Computed values

compound  functional  remark  result
HfO$_2$ with a Ti$_3$Tl metal gate  r²SCAN  a learned potential made the glass; this method failed a lab check: effective work function on HfO₂  effective gate work function φ$_m$,eff 3.68 eV
ZrO$_2$ with a CoMg metal gate  r²SCAN  a learned potential made the glass; this method failed a lab check: effective work function on HfO₂  effective gate work function φ$_m$,eff 3.58 eV
SiO$_2$ with a MoNb metal gate  r²SCAN  a learned potential made the glass  effective gate work function φ$_m$,eff 3.93 eV; work function of the separated electrode 3.90 eV; work of adhesion W$_{ad}$ for rigid separation 2.12 J/m^2
Al$_2$O$_3$ with a Ba$_3$Ni metal gate  r²SCAN  a learned potential made the glass; this method failed a lab check: effective work function on HfO₂  effective gate work function φ$_m$,eff 3.27 eV
ZrO$_2$ with a MgMo metal gate  r²SCAN  a learned potential made the glass; this method failed a lab check: effective work function on HfO₂  effective gate work function φ$_m$,eff 3.59 eV
HfO$_2$ with a V$_3$Ti metal gate  r²SCAN  a learned potential made the glass; this method failed a lab check: effective work function on HfO₂  effective gate work function φ$_m$,eff 3.59 eV
SiO$_2$ with a Ga$_3$Sr metal gate  r²SCAN  a learned potential made the glass  effective gate work function φ$_m$,eff 3.11 eV; work function of the separated electrode 2.58 eV; work of adhesion W$_{ad}$ for rigid separation 1.81 J/m^2
Re3Y on amorphous Al2O3  r²SCAN  a learned potential made the glass; this method failed a lab check: effective work function on HfO₂  effective gate work function φ$_m$,eff 3.45 eV
Al$_2$O$_3$ with a HfTl metal gate  r²SCAN  a learned potential made the glass; this method failed a lab check: effective work function on HfO₂  effective gate work function φ$_m$,eff 3.91 eV
Al$_2$O$_3$ with a BeTi metal gate  r²SCAN  a learned potential made the glass; this method failed a lab check: effective work function on HfO₂  effective gate work function φ$_m$,eff 3.72 eV
ZrO$_2$ with a SnTa metal gate  r²SCAN  a learned potential made the glass; this method failed a lab check: effective work function on HfO₂  effective gate work function φ$_m$,eff 4.31 eV
ZrO$_2$ with a Zr$_3$Ti metal gate  r²SCAN  a learned potential made the glass; this method failed a lab check: effective work function on HfO₂  effective gate work function φ$_m$,eff 3.72 eV
SiO$_2$ with a V metal gate  r²SCAN  a learned potential made the glass  effective gate work function φ$_m$,eff 3.93 eV; work function of the separated electrode 3.87 eV; work of adhesion W$_{ad}$ for rigid separation 2.86 J/m^2
HfO$_2$ with an OsSi metal gate  r²SCAN  a learned potential made the glass; this method failed a lab check: effective work function on HfO₂  effective gate work function φ$_m$,eff 4.02 eV
Be3Si on amorphous HfO2  r²SCAN  a learned potential made the glass; this method failed a lab check: effective work function on HfO₂  effective gate work function φ$_m$,eff 3.34 eV
Al$_2$O$_3$ with a Nb$_3$Pb metal gate  r²SCAN  a learned potential made the glass; this method failed a lab check: effective work function on HfO₂  effective gate work function φ$_m$,eff 4.15 eV